Computed values

harmonic transition-state theory on r2SCAN+rVV10//rev-vdW-DF2 run on reaction MoCp(CO)2(NO)* → Mo(cyclo[CCHCHCHCH])(CO)2(NO)* + H* on Mo(110) precovered with 11.4 H per nm², 1.75 nm² cell (remark: the same calculation in rev-vdW-DF2 missed its lab check on clean surfaces' barriers; the barrier may be too high, as the path starts above the reactants' lowest state; may be too fast, as any rise to the separated fragments isn't counted) finished: log10(reaction probability per collision from the gas) at 300 °C, site blocking by the layer ignored = 0.0
harmonic transition-state theory on RPBE//rev-vdW-DF2 run on RuO2(ads) → RuO(ads) + O(ads) on Ru(0001) at an O precoverage of 3.9 nm⁻², 1.02 nm² cell (remark: the layer rearranges into a higher form than its reference, and a lower one may exist; any barrier to entering the layer is left out) finished: log10(reaction probability per collision from the gas) at 300 °C, site blocking by the layer ignored = 0.0